| compound | space group | system | theory | remark | result |
|---|---|---|---|---|---|
| TiV3In2C2 | P3m1 | - | r2SCAN | - | cell parameter a 3.025 Å; c-axis length 13.74 Å; density 6.927 g/cm³; average nearest-neighbour interatomic distance 2.264 Å |
| ZrAuGa | F-43m | +1.5% uniaxial strain along [001] | SevenNet-l3i5 (machine-learned potential) | - | total energy per atom referenced to zero strain 0.969 meV atom⁻¹; uniaxial stress (+ tensile, − compressive) 0.968 GPa |
| alpha-V2O5 | Pmmn | +1% biaxial strain in the (001) plane, other dimensions held | MACE-MPA-0 (machine-learned potential) | doubtful: it relaxed to a cell whose proportions differ from the given one's by over 8% | total energy per atom referenced to zero strain 2.132 meV atom⁻¹; average in-plane normal stress (+ tensile, − compressive) 2.357 GPa |
| Ag1 Al2 Cu3 | No. 65 | - | PBEsol | - | formation enthalpy -0.14 eV per atom |
| RuCu3 | Pmmm | - | HSE06 | doubtful: it includes the strain energy of another functional's geometry | formation enthalpy 0.25 eV per atom |
| Hg2 S2 Te3 Zn3 | No. 160 | - | PBEsol | - | G_VRH 19.19 GPa; polycrystalline Young's modulus (Hill) 51.29 GPa; C11 80.26 GPa; C12 38.33 GPa; C13 34.90 GPa; C33 95.18 GPa |
| Ca2 F2 Fe2 O1 S2 | No. 139 | - | PBEsol | - | formation enthalpy -2.05 eV per atom |
| Cs3NaAu4 | Pm-3m | - | B3PW91 | - | calculated band gap 1.97 eV |